First-principles data

[DFT (PBEsol)] TaPt12Al3 [P4/mmm], neutral Pt-on-Al antisite (site 2 of 2), 32-atom cell, from the pure elements: E_f = 3.06 eV
[r2SCAN-L] Sc3AsTe2 [C2/c]: mean density of states in a window of roughly ±0.4 eV centred on EF = 0.588 states/eV per atom
[LAK] ordered NbAs0.375P0.625 [Amm2], neutral P monovacancy (VP) (site 1 of 4), 32-atom cell, chemical potentials of the pure elements (remark: doubtful: it includes the strain energy of another functional's geometry): E_f = 3.82 eV
[MACE-MPA-0 (machine-learned potential)] Hf4Ti2SiGe3 [Cm]: volume = 18.0 Å3/atom
[DFT (PBEsol)] BiAsS3 [Pnma] (remark: without LO-TO splitting): top zone-centre optical mode = 312 cm-1
[DFT (PBEsol)] BaSrCuSi2O7 [P21]: volume = 14.4 Å3/atom
[mBEEF] (11-20)-oriented InAu2SbBi2 surface [R3m], slab thickness = 7.1 Å (remark: doubtful: it includes the strain energy of another functional's geometry): surface energy σ = 0.42 J/m^2
[vdW-DF2] (100)-oriented KHg2AlS4 surface [I222], slab thickness = 12.8 Å (remark: doubtful: it includes the strain energy of another functional's geometry): surface energy σ = 0.48 J/m^2
[HSE12s] (11-20)-oriented CsGeBiBr6 surface [P312], slab thickness = 14.5 Å: E_vac − E_CBM = 3.51 eV
[DFT (PBEsol)] CaLaZn [I4mm]: mean density of states in a window of roughly ±0.2 eV centred on EF = 0.817 states/eV per atom, average Fermi velocity = 2.912 10⁵ m/s, G_VRH = 21.35 GPa, VRH-averaged elastic modulus E = 52.44 GPa, C11 = 58.39 GPa, C12 = 15.43 GPa
[r2SCAN+SOC] Sr2InRh3Sn4 [P-4m2], neutral Sn vacancy (site 2 of 3), 30-atom cell, from the pure elements (remark: doubtful: it includes the strain energy of another functional's geometry): E_f = 2.37 eV
[HSE06+D3] Po2Bi2S [R-3m], ultrathin sheet, N = 2 layers: cleavage energy Ecl = 0.29 J/m^2
[MACE-MPA-0 (machine-learned potential)] Sc8C4N [R-3m]: C44 = 61.19 GPa, VRH Poisson's ratio = 0.248
[DFT (PBEsol)] (001)-oriented CoPTe surface [P213], slab thickness = 5.8 Å: surface energy σ = 0.98 J/m^2
[DFT-LDA] LiSr2AgO4 [P4/mmm], neutral O vacancy, 32-atom cell, from the pure elements (remark: doubtful: it includes the strain energy of another functional's geometry): E_f = 2.60 eV
[DFT (PBEsol)] Fe5Ir6Ga [C2/m] (remark: not the ground state): magnetic moment = 0.86 Bohr magnetons per atom
[HSE06 hybrid DFT] sodium cyanide phase III, O replacing N (ON), 1 of 16 replaced: ΔE_sub = -0.12 eV
[GAM] LaZn2In [Pmma] (remark: doubtful: it includes the strain energy of another functional's geometry): formation energy = -0.26 eV/atom
[DFT-LDA] (110)-oriented Sc2AgGa surface [P4/mmm], slab thickness = 9.3 Å: mean density of states in a window of roughly ±0.2 eV centred on EF = 1.009 states/eV per atom
[PET-OMat-S (machine-learned potential)] Ir2B3 [P63/mmc]: C44 = 110.0 GPa, VRH Poisson's ratio = 0.376, polycrystalline longitudinal sound velocity = 5.229 km s⁻¹, transverse wave speed cT in a polycrystalline solid = 2.334 km s⁻¹, Debye temperature from elastic constants = 362.4 K
[r2SCAN meta-GGA] CuMn4GaSe8 [I-4m2], Ge replacing Mn (GeMn), 1 of 8 replaced: mean density of states in a window of roughly ±0.4 eV centred on EF = 0.373 states/eV per atom, spin polarization around the Fermi energy = 76.05 %, total spin moment ms of the cell = 27.42 μB, maximum local spin moment = 4.103 μB
[r2SCAN meta-GGA] Li2GeZrSe4 [P2/m], Cl replacing Se (ClSe) (next to 1 Ge, 3 Li and 2 Zr), 1 of 16 replaced: calculated largest spacing between adjacent energy levels near the Fermi level = 0.244 eV, calculated energy gap between occupied and unoccupied states = 0.000 eV
[HSE06 hybrid DFT] Rb2LiCrI6 [P-3m1]: calculated energy band gap = 1.94 eV
[DFT (PBEsol)] (001)-oriented Cr2Al3 surface [P4132], slab thickness = 8.1 Å (remark: doubtful: the cells may be in different spin or electronic states, so their differences needn't come from the stated change): magnetic moment = 0.08 Bohr magnetons per atom